First-principles data

Bi2Ga5AsSb2 (I-4m2, no. 119) | PET-OMat-S (machine-learned potential) | heat of formation: -0.08 eV per atom
NbCrN2 (Cm, no. 8) | TM | atomic volume: 9.8 Å³/atom